Computed values

* ZnSc6GeN8 in P-42m, carbon at the nitrogen position (next to 1 Ge and 3 Sc), 1 in 16: DD-RSH-CAM computed widest band gap in the vicinity of the Fermi level 2.153 eV, computed energy gap between occupied and unoccupied states 2.153 eV, total spin magnetic moment of the cell 1 μB, largest local magnetic moment (spin contribution) 0.504 μB
* NbTa2K3O9 in Cmmm, neutral fluorine at an interstitial site, 30-atom cell: DFT (r2SCAN) maximum displacement of a host atom from its unrelaxed position 0.804 angstrom
* Ir2TaScCa(100) surface in I-4m2, 8.7 Å film: PET-MAD-S 1.6 (machine-learned potential) γ_surf 1.6 J/m^2
* HfS2 in R-3m, sheet, 2 layers: rVV10 ionization potential 6.5 eV
* ordered Ta0.25Nb0.75Mo in Pmmm, neutral molybdenum antisite on the niobium site (site 1 of 2), 32-atom cell, from the pure elements: hybrid DFT (HSE06) (remark: doubtful: it includes the strain energy of another functional's geometry) E_f 0.1 eV
* FeCo4Pd5PtCu in Pm: DFT (r2SCAN) DOS near EF (about ±0.4 eV) 0.720 states/eV per atom, spin polarisation in the vicinity of the Fermi level -62.11 %, largest local magnetic moment (spin contribution) 3.367 μB, FeCo4Pt6Cu–FeCo4Pd6Cu mixing energy (Pmm2 endmembers as reference) -7.416 meV per atom
* Zn4AgBa5(101) surface in P4/mmm, 11.8 Å film: r2SCAN+SOC (remark: doubtful: it includes the strain energy of another functional's geometry) γ_surf 0.6 J/m^2
* KGaCr2O8 in C2/m, N substituting for O (site 1 of 3), 1 in 24: DFT (r2SCAN) total spin magnetic moment of the cell 1 μB, largest local magnetic moment (spin contribution) 0.630 μB
* palladium bromide in P4_2/mnm, selenium at the bromine position, 6.25% Se: rev-vdW-DF2 DOS near EF (about ±0.4 eV) 0.533 states/eV per atom
* Ga6As5Sb in Pmm2, Si substituting for As (site 2 of 3), 1 in 20: hybrid DFT (HSE06) computed widest band gap in the vicinity of the Fermi level 0.865 eV, computed energy gap between occupied and unoccupied states 0.000 eV
* Al5InN5As in P3m1: MS-B86bl (remark: doubtful: the cell isn't fully relaxed) DOS near EF (about ±0.4 eV) 0.108 states/eV per atom
* ordered Hf0.5Ti0.5Zr4In in C2/m: r2SCAN+SOC volume per atom 22 Å³ per atom
* Pt2RhRu3(11-20) surface in P3m1, 8.1 Å film: DFT (LDA) (remark: doubtful: it includes the strain energy of another functional's geometry) γ_surf 3.3 J/m^2
* AlZn2Ba2(010) surface in C2/m, 4.9 Å film: r2SCAN+SOC DOS near EF (about ±0.2 eV) 0.765 states/eV per atom
* Ru2CoNiAl4 in P4/mmm: MS-PBEl DOS near EF (about ±0.4 eV) 0.248 states/eV per atom
* InZnNO(100) surface in Pca2_1, 11.7 Å film: hybrid DFT (HSE06) EA 4.5 eV
* famatinite-type Cu3AsSe4, nitrogen at the selenium position, 1 in 16: DFT (r2SCAN) DOS near EF (about ±0.4 eV) 0.373 states/eV per atom
* plutonium trihydride in P6_3/mmc, carbon at the hydrogen position (9-fold site), 16.7% C: DFT-PBEsol (remark: not the ground state) DOS near EF (about ±0.4 eV) 1.175 states/eV per atom, spin polarisation in the vicinity of the Fermi level 91.37 %, total spin magnetic moment of the cell 8.917 μB, largest local magnetic moment (spin contribution) 3.644 μB
* ordered PtS0.8SeTe0.2 in P3m1, neutral selenium antisite on the sulfur site (site 2 of 4), 45-atom cell: GFN1-xTB (tight binding) DOS near EF (about ±0.4 eV) 0.313 states/eV per atom
* alpha-tungsten diphosphide, bismuth at the tungsten position, 1 in 12: r2SCAN+SOC DOS near EF (about ±0.4 eV) 0.335 states/eV per atom
* ordered LaNi2Ge0.5Si1.5 in P-4m2, neutral lanthanum antisite on the nickel site (site 2 of 3), 30-atom cell: hybrid DFT (HSE06) DOS near EF (about ±0.4 eV) 0.366 states/eV per atom
* Nb2AlLaO8 in P2: DFT (r2SCAN) (remark: doubtful) hole conductivity effective mass (directional harmonic mean) 1.328 m₀
* SnMgSr(010) surface in Pnma, 9.7 Å film: HSEsol EA 2.9 eV
* ordered WS1.5Te0.25Se0.25 in Pm: PET-MAD-S 1.6+D3(BJ) (machine-learned potential) B0 60 GPa
* Sc2Ir3Zn in P-3m1, (11-20) surface, 13.3 Å film: PET-OMat-S (machine-learned potential) γ_surf 1.8 J/m^2
* ordered PtS1.5Se0.5 in P3m1, neutral vacancy on the platinum sublattice (site 2 of 4), 36-atom cell: r2SCAN+D3(BJ) mean outward relaxation of the nearest neighbours around the defect 0.064 angstrom, maximum displacement of a host atom from its unrelaxed position 0.411 angstrom
* Co7Rh2Ir5 in P3m1: PBEsol+DMFT largest paramagnetic-state d-shell local moment at long times 1.046 μB, highest instantaneous on-site magnetic moment of the d electrons 1.736 μB
* IrSiTe(010) surface in P2_1/c, 9.4 Å film: DFT-PBEsol γ_surf 1.5 J/m^2
* Mo2Ti3Si3C8 in P3m1: rev-vdW-DF2 (remark: doubtful: it includes the strain energy of another functional's geometry) formation energy per atom 0.0 eV/atom
* VZrO4F in C2/m, neutral zirconium antisite on the vanadium site, 28-atom cell, from the pure elements: hybrid DFT (HSE06) (remark: doubtful: it includes the strain energy of another functional's geometry) E_f 1.0 eV
* NiRuTa2Si2(11-20) surface in R3m, 4.1 Å film: MACE-MPA-0 (machine-learned potential) γ_surf 2.0 J/m^2
* titanium monoselenide(11-20) surface in P-6m2, 8.4 Å film: hybrid DFT (HSE06) DOS near EF (about ±0.2 eV) 0.322 states/eV per atom